Computed values

r2SCAN on HSE06 geometries predicts that B on Si's site in beta-Si3N4 (P63/m) (charge 0, spin 1/2, about Cs symmetry, nucleus: N with 1 B at 1.58 Å and 2 Si at 1.73 Å, 2.64 Å from the atom with the most spin, mean of 2 alike) has an e²Qq/h (¹⁴N) of -2.49 MHz and a net unpaired spin inside the atomic Voronoi polyhedron of 0.024 electrons.